PBEsol on HSE06 geometries run on HfO2 on (001) Si with a nitrided SiO2 IL, Si dangling bond (backed by two Si and one O) (charge +1; 0.9 Å into the Si from the Si/SiO2 interface at the channel's upper face; nearest its centre are Si at 0.0 Å, O at 1.6 Å and Si at 2.3 Å) in a stack (remark: atoms' shifts narrowly missed their lab check; one small model of the interface) finished: defect-induced initial-state Si 2p binding-energy shift averaged over 2 atoms 3.8 Å from the defect center = 0.29 eV, defect-induced Si 2p core-level binding energy shift (initial-state approximation, mean of 3 atoms at 3.9 Å from the defect centre, lower-valued of 2 groups there) = 0.31 eV, initial-state ΔBE(Si 2p) due to the defect (single atom, higher ΔBE of 2 site types 3.9 Å from defect center) = 0.40 eV, initial-state Si 2p binding energy shift due to the defect, for a single atom 4.0 Å from the defect centre = 0.28 eV, initial-state O 1s binding energy shift due to the defect, for a single atom 4.0 Å from the defect centre = 0.30 eV, initial-state O 1s binding energy shift due to the defect, for a single atom 4.1 Å from the defect centre = 0.34 eV
PBEsol on HSE06 geometries run on nitrided SiO2 on Si(001), Si dangling bond (backed by three Si) (charge 0; spin moment 1 μB; 1.4 Å into the Si from the interface; nearest its centre are Si at 0.0 Å, Si at 2.3 Å and Si at 2.3 Å) in a stack (remark: atoms' shifts narrowly missed their lab check; one small model of the interface) finished: initial-state Si 2p binding energy shift due to the defect, for a single atom 0.0 Å from the defect centre = 0.19 eV, defect-induced initial-state Si 2p binding-energy shift averaged over 2 atoms 2.3 Å from the defect center = 0.06 eV, initial-state Si 2p binding energy shift due to the defect, for a single atom 2.4 Å from the defect centre = 0.00 eV, defect-induced initial-state Si 2p binding-energy shift averaged over 2 atoms 3.5 Å from the defect center = 0.04 eV, initial-state N 1s binding energy shift due to the defect, for a single atom 3.5 Å from the defect centre = -0.02 eV, initial-state O 1s binding energy shift due to the defect, for a single atom 3.6 Å from the defect centre = -0.01 eV